compound	symmetry	case	functional	remark	result
ordered In0.5Al0.5P	P-4m2	Cu_i center	r²SCAN with HSE06 band edges + a hydrogenic model with r²SCAN's band mass	a lower state may be missing; less sure for a partly filled d or f shell	ε(+1/0) − Ev 2.22 eV; Ec − ε(+1/0) 0.05 eV
Nb3Al	Pm-3n	suspended (111)-oriented film, 0.64 nm in thickness,, 9 atomic layers, both faces Al-terminated	PBEsol on rescaled r²SCAN geometries	-	density of states at the Fermi level 0.984 states/(eV atom)
amorphous 1:3:6 indium-gallium-zinc oxide	-	O atom (bonded to 3 Ga; 3.63 Å from the defect) at an O vacancy holding one H (charge -1; as H on metal; the missing O was bonded to 1 In, 1 Ga and 2 Zn; nearest metals Zn at 1.6 Å, Zn at 1.8 Å, Ga at 2.2 Å, In at 2.3 Å and Zn at 2.6 Å)	r2SCAN	not checked against measurements; a learned potential made the glass; it may ionize in a larger cell; metals trap two of the electrons, and in HSE06 such forms are almost never as stable as charge +1; without the cell's charged background, about 0.2 eV higher per unit of positive charge; with the core hole its sign may differ	ΔEB(O 1s, initial state) with respect to the pristine-film O average -0.07 eV; initial-state oxygen 1s core-electron binding energy minus that of the same atom without the defect -0.31 eV
adsorbate-free Ru(0001)	-	band of the rock of NH2 bonded to two Ru (one mode per cell) at the reacting site before the step NH2* → NH* + H* (earlier: NH2 is adsorbed alone), 1.0 nm² cell	rev-vdW-DF2	not checked against measurements	IR intensity per cell with the field normal to the surface 0.0 km/mol
β-Si3N4(10-10) covered with NH2 (4.5 nm⁻²) and NH (4.5 nm⁻²)	-	band of the N-H stretch of hydrogen-bonded NH bonded to two Si (one mode per cell) at the reacting site after the step N-H* + SiMe3(NMe2) → N-SiMe3* + HNMe2, 1.3 nm² cell	PBEsol	such values missed their lab check in r2SCAN+rVV10; the product may have lower forms	ω_harm 3177 cm^-1
(10-10)-oriented AlN functionalized with a single NH2 at every surface Al site and a single H at every surface N site	-	reaction N-AlCl2* + NH2 → N-AlCl(NH2)* + Cl (ligand's substitution by a radical; following N-H* + AlCl3 → N-AlCl2* + HCl; the grafted Al is bonded to one N and two NH2 of the surface), 0.93 nm² cell	rev-vdW-DF2//r²SCAN+rVV10	not checked against measurements	initial-state adsorption energy ΔE_ads (negative if energetically favourable) -0.26 eV; reaction energy after byproduct desorption, relative to the separated reactants 0.70 eV; reaction energy from isolated reactants to adsorbed products (before desorption) -0.80 eV; desorption energy of the gaseous byproduct 1.50 eV
CH3OH adsorbed on Rh(211) precovered with 9.4 CO per nm²	-	1.07 nm² cell	rev-vdW-DF2	-	Bader charge on the adsorbate (net) 0.13 e; work-function difference between the surface with and without the adsorbate -0.30 eV; highest harmonic vibrational frequency of the adsorbate 3564 cm^-1
α-cristobalite SiO2(101) with a single-silanol density of 4.9 nm⁻²	-	band of the bend of OH bonded to Si (mixed with the Si-O stretch of OH bonded to Si; motion of the slab's own bonds; the lower in wavenumber of 2 such; 3 modes per cell) at the reacting site after the step B-O-H* + HfCl4 → B-O-HfCl3* + HCl (earlier: BCl3 binds at O-H and loses Cl as HCl, then H2O replaces the grafted group's Cl with OH, releasing HCl (twice)), 1.6 nm² cell	PBEsol	not checked against measurements; the product may have lower forms; rough, from few k-points	integrated IR absorption intensity per cell, summed over both in-plane polarisations 390 km/mol
short-circuited Ru(0001)/wurtzite AlN(0001)/Ru(0001) capacitor	-	16 cation planes thick, hcp Ru strained to fit the film, abrupt single-domain model	r²SCAN+rVV10	the same calculation in HSE06 missed its lab check; sensitive to the k-mesh	Φn (P pointing away from the interface) 3.06 eV; electron SBH at the interface on the head side of the polarization vector 3.18 eV; p-type Schottky barrier with polarisation pointing away from the interface 1.87 eV; p-type SBH (polarization into the interface) 1.75 eV
H3PO4(aq) cleavage of the Si-O linkage in Si(OH)3-OAl(OH)3⁻, a cluster representing Al silicate	-	3 further explicit waters, etchant at 1 mol/L, associative path	ωB97M-V/SMD//B3LYP-D4	this method missed its lab check; includes the metal's uptake of water; the metal may hold too few waters; forms with a further bridge, which can be much lower, were left out	Gibbs free energy of the first transition state (Si-O bond formation) relative to the separated reactants at 25 °C 42.4 kJ mol⁻¹; relative free energy ΔG of the adduct IM1 at 25 °C (separated reactants taken as zero) 31.3 kJ mol⁻¹
zinc-blende GaSb	F-43m	Y on Ga's site, neutral, Y relaxed off the site, like an interstitial beside a vacancy	r2SCAN	-	minimum principal value of the onsite force-constant tensor Φii of the yttrium atom 5.5 eV/Å²; middle eigenvalue of the on-site force-constant matrix of Y 8.2 eV/Å²; on-site IFC of Y (stiffest axis) 8.2 eV/Å²
transition state in the aqueous cleavage of the Si-O bond of Si(C(CH3)3)(CH3)2-OSiH3 (a cluster model of a silylated oxide or low-k film) by HF	-	3 further explicit waters, etchant at 1 mol/L, direct path with no adduct; at this point: Si-F forms, Si-O breaks and 4 H transfers	ωB97M-V/SMD//B3LYP-D4	-	Si-O Wiberg bond order (bond to the leaving group) 0.42; intrinsic atomic orbital partial charge on the central silicon atom 1.49 e; IAO charge on the leaving O -1.00 e; Wiberg index for the partially formed Si-F bond 0.36
Ir	Fm-3m	S randomly substituted for Ir, 12.0 per 100 lattice sites	r²SCAN on PBEsol geometries	many defects may have changed form on relaxing; not fully relaxed	density of states at the Fermi level 0.83 states/(eV atom)
amorphous In-Ga-Zn oxide (In:Ga:Zn = 2:1:3)	-	Zn atom (neighbours O at 1.90, 1.92 and 1.97 Å; H at 1.76 Å; nearest metal Zn at 2.87 Å; 1.76 Å from the defect) at an O vacancy holding one H (charge +1; as H on metal; the missing O was bonded to 2 In and 2 Zn; nearest metals Zn at 1.8 Å, In at 2.0 Å, In at 2.5 Å, Zn at 2.7 Å and In at 3.5 Å)	r2SCAN	such values missed their lab check; a learned potential made the glass	⁶⁷Zn quadrupole coupling C_Q (eQV_zz/h) -25.8 MHz; quadrupolar asymmetry 0.79
the reaction ZrF4(g) + 2 Si2Cl6(g) + 6 H2(g) → ZrSi2(s) + 2 SiF2(g) + 12 HCl(g)	-	-	optB88-vdW//rev-vdW-DF2	this method missed its lab check, putting depositions too far uphill	reaction energy without zero-point or thermal corrections 12.01 eV; Gibbs reaction energy at 200 °C, all gases at 1 bar each 8.19 eV; Gibbs reaction energy at 300 °C, all gases at 1 bar each 7.42 eV; Gibbs reaction energy at 400 °C, all gases at 1 bar each 6.67 eV
gaseous GeH(NMe2)2	-	name: bis(dimethylamido)hydridogermanium	G0W0@ωB97X-D3(BJ)//ωB97X-D3(BJ)	not checked against measurements	vertical ionization energy from occupied level 19 (counted from the HOMO, degenerate levels as one) 22.8 eV; vertical ionization energy from occupied level 20 (counted from the HOMO, degenerate levels as one) 27.4 eV
h-BN	P63/mmc	B on N's site next to B on N's site, at the measured lattice, charge +1, spin 1/2, about Cs symmetry, nucleus: N with 3 B at 1.40 to 1.42 Å, 2.51 Å from the atom with the most spin	HSE06	-	isotropic part of the nitrogen-14 hyperfine tensor 2.75 MHz; dipolar hyperfine coupling T of ¹⁴N (A∥ = A_iso + 2T) 4.42 MHz; CQ(¹⁴N) 1.45 MHz; η_EFG 0.59; site spin magnetisation (Voronoi-cell integration) 0.080 electrons; Ns↑ − Ns↓ in the atom's PAW sphere 0.002 electrons
N on C's site with added H near the interface of nitrided SiO2 on the polar faces of 4H-SiC	-	3.8 Å into the 4H-SiC from interface 1, the Si face, (0001), of 4H-SiC against nitrided SiO2	r2SCAN	one site in one model; not checked against measurements	dissociation energy for release of a free H atom, defect charge q = 0 in both initial and final states 2.30 eV; hydrogen binding energy referenced to the isolated atom (Fermi energy at the center of the 4H-SiC bandgap, positive if favorable) 0.69 eV; H binding energy Eb (free-atom reference, positive if bound, EF at the 4H-SiC CBM) 1.99 eV
Si(100)-2×1 with the dangling bond of every dimer atom saturated by one F	-	etch step F2(g) → F (on a further Si) + F (on the site's neighbour Si), with the surface's P-Si and Si-Si parted (the first reaction of F2 near the Si-Si back bond of (*Si)2(*SiF)SiF; doped with P; P in place of a subsurface Si, two bonds from the site), 1.18 nm² cell	r²SCAN+rVV10	a state is metallic, and so sensitive to the k-mesh; for very heavy doping, and the dopant's effect is uncertain by about 0.1 eV	vibrational zero-point correction to the product energy with respect to the infinitely separated reactants 0.06 eV
glassy As2Se3	-	reaction As-Se + H2 → As-H + H-Se of one molecule with one As-Se bond, mean over 3 typical bonds	r²SCAN on r²SCAN+rVV10 geometries	the same calculation in r2SCAN+rVV10 missed its lab check on reaction energies; a learned potential made the glass; many such bonds gave no path; at some sites the attacked bond doesn't fully break	energy change on reaction, starting from the free gas and the gas-free glass (negative when favoured) 0.70 eV
short-circuited Au/PbZr0.5Ti0.5O3/Au heterostructure (tetragonal P4mm film, all layers (001)-oriented)	-	17 cation planes thick, ending in (Zr,Ti)O2, ordered alloy, fcc Au strained to fit the film, abrupt single-domain model	r²SCAN+rVV10	not checked against measurements	polarisation along the film normal at mid-thickness as a proportion of its bulk value 89 %
Co(0001)-mediated cleavage SiH3N(C(CH3)(NCH(CH3)2))(CH(CH3)2)_ads → iPr-amd_ads + SiH3_ads	-	iPr-amd: N,N'-diisopropylacetamidinate	rev-vdW-DF2	this method missed its lab check; a lower, chelated state may have been missed; the path may rise further; it probably has a faster way to split; only an estimate, as no saddle converged; further bonds break past the saddle	activation energy (Ea) relative to the adsorbed reactant state 0.31 eV
glassy Y2Si2O7	-	reaction Si-O + NH3 → Si-NH2 + H-O of one molecule with one Si-O bond, at one 1.61 Å bond picked for a low transition state, with the attacked Si bonded to 4 O, and the leaving O to 1 Si and 2 Y at angles of 88° and 141° to the bond	rev-vdW-DF2 on r²SCAN+rVV10 geometries	not checked against measurements; a learned potential made the glass; other bonds change too; the search is unsure in glasses with a metal	relative energy ΔE of the reactant complex (free gas + empty glass = 0) -0.60 eV
the gas-phase ligand exchange ScH2Br + SiH4 → ScH3 + SiH3Br	-	-	ωB97X-D3(BJ)	-	d(Sc-Br) for the reacting bond of reactant 1 2.44 Å; Sc–Br Mayer bond order in the first reactant (reacting bond) 1.01; Hirshfeld stockholder charge of the first reactant's scandium atom 0.69 e; second reactant's reacting Si–H bond length 1.48 Å; Mayer bond order of the second reactant's reacting silicon–hydrogen bond 0.96; Hirshfeld charge of the silicon atom in the second reactant 0.29 e